Na3VO3S (R3c) | DFT (r2SCAN) | optical dielectric constant 3.13 | ionic dielectric constant 3.54 | n 1.77 | Δn 0.145 | electronic zero-frequency reflectivity R(0) 0.077 | electronic contribution to the polarizability 12.6 Å³ per formula unit
rubidium bismuth bromide (RbBi$_{2}$Br$_{7}$) (P-1, no. 2) | hybrid DFT (HSE06) | optical dielectric constant 4.22 | n 2.05 | Δn 0.069 | electronic zero-frequency reflectivity R(0) 0.119 | electronic contribution to the polarizability 43.2 Å³ per formula unit
CsGeI3 (R3m) | hybrid DFT (HSE06) | optical dielectric constant 6.34 | n 2.52 | Δn 0.032 | electronic zero-frequency reflectivity R(0) 0.186 | electronic contribution to the polarizability 32.1 Å³ per formula unit
KH$_{3}$PO$_{3}$F (P2$_{1}$/c, no. 14) | DFT (r2SCAN) | optical dielectric constant 2.12 | ionic dielectric constant 2.68 | n 1.46 | Δn 0.029 | electronic zero-frequency reflectivity R(0) 0.035 | electronic contribution to the polarizability 7.24 Å³ per formula unit